The Ga–Li complex (Ga(Si)–Liᵢ) in α-quartz silicon(IV) oxide was studied in r²SCAN (remark: Ga_Si–Li_i can rearrange into a lower defect), where its (+/0) charge transition level above the VBM equals -0.11 eV. Within r2SCAN with HSE06 band edges, an O vacancy defect in BiCuO₈W₂ [P1̄] (site multiplicity 2, Wyckoff letter i, coordinates 0.5, 0.73, 0.92) is found to have a (-/2-) charge transition level above the VBM of 1.75 eV and a (-/2-) charge transition level below the CBM of 0.60 eV. Within r2SCAN with HSE06 band edges, a substitutional N impurity at the Se site in stannite copper zinc tin selenide is found to have a (0/-) charge transition level above the VBM of 0.05 eV and a (0/-) charge transition level below the CBM of 0.56 eV. Within r2SCAN+rVV10 with HSE06 band edges, Se on the Zn site in MgSe₂Zn [Pmn2₁] is found to have a (-/2-) charge transition level above the VBM of 2.34 eV and a (-/2-) charge transition level below the CBM of 0.64 eV. A Hf vacancy defect in hafnium iodide [C2/c] was studied in r2SCAN+rVV10 with HSE06 band edges, where its (-/2-) charge transition level above the VBM equals 1.68 eV and its (-/2-) charge transition level below the CBM equals 1.18 eV. Te on the Cl site in ClGaTe [Pnnm] was studied in r2SCAN+rVV10 with HSE06 band edges, where its (2+/+) charge transition level above the VBM equals 0.13 eV, its (2+/+) charge transition level below the CBM equals 2.90 eV, its (+/0) charge transition level above the VBM equals 0.83 eV, its (+/0) charge transition level below the CBM equals 2.20 eV, its (0/-) charge transition level above the VBM equals 1.61 eV and its (0/-) charge transition level below the CBM equals 1.42 eV. P on S's site in SrS3 [P-421m] (site 2c at 0 0.5 0.19) was studied in DD-RSH-CAM, where its (+/0) charge transition level above the VBM equals 0.88 eV, its (+/0) charge transition level below the CBM equals 2.17 eV, its (0/-) charge transition level above the VBM equals 1.31 eV and its (0/-) charge transition level below the CBM equals 1.73 eV. A substitutional Cl impurity at the O site in alpha-divanadium pentoxide [Pmmn] (Wyckoff 4e, x = 0.25, y = 0.1, z = 0.49) was studied in HSE (remark: further charges may be stable), where its (+/0) charge transition level above the VBM equals 2.17 eV and its (+/0) charge transition level below the CBM equals 1.09 eV.